{"compound": "β-Si3N4(10-10) slab capped with 4.5 NH2/nm² and 4.5 NH/nm²", "system": "etch step (*N)2Si(OH)2 + H2O(g) + H2O(g) → (*N)Si(OH)3 + *NH + H2O(g) (H2O breaking the Si-N back bond, with a second H2O as the proton's relay; once the site has reacted with 1 H2O), 1.32 nm² cell", "method": "RPBE//r²SCAN+rVV10", "remark": "not checked against measurements; a better way to the gas may need less", "desorption energy E_des of the volatile product [eV]": 0.11}
{"compound": "pristine α-Al2O3(1-102)", "system": "etch step *Al + *OH + HCl(g) → *Al-Cl + H2O(g) (HCl turning OH into H2O; once the site has reacted with 1 HCl), 1.22 nm² cell", "method": "RPBE//r²SCAN+rVV10", "remark": "not checked against measurements; includes a rearrangement after desorption", "desorption energy E_des of the volatile product [eV]": 0.83}
{"compound": "α-quartz SiO2(10-10) surface with 7.6 vicinal Si-OH groups per nm²", "system": "etch step (*O)2SiF2 + HF(g) + H2O(g) → (*O)SiF3 + *OH + H2O(g) (HF breaking the Si-O back bond, with H2O as the proton's relay; once the site has reacted with 1 HF), 1.31 nm² cell", "method": "rev-vdW-DF2//r²SCAN+rVV10", "remark": "not checked against measurements; a better way to the gas may need less", "desorption energy E_des of the volatile product [eV]": -0.06}
{"compound": "Ge(100)-(2×1), with one Br on each dimer atom", "system": "etch step (*Ge)2GeBr2 → the surface without it + GeBr2(g) (GeBr2 leaving; once the site has reacted with 1 Br2), 1.28 nm² cell", "method": "r²SCAN+rVV10", "remark": "this method missed its lab check on desorption; includes the strain of a crowded layer; one ligand starts as a bridge to another atom; other bonds change too", "desorption energy E_des of the volatile product [eV]": 0.34}